Simulation summary

compound	case	functional	remark	reaction energy for Si doping from alpha-cristobalite, expelling monoclinic-phase HfO2 [eV per Si]
a free-standing (101) film of 6 cation layers cut from tetragonal (P42/nmc) HfO2	indexed on a 3.6 × 3.6 × 5.2 Å cell, with 2 H2O taken up on each face, doped with 1 Si for Hf per 45 Å² cell, dopants in the second cation layer at the face with the lower vacuum level before doping	one-shot HSE06 on r²SCAN+rVV10 orbitals and geometries	not checked against measurements	0.596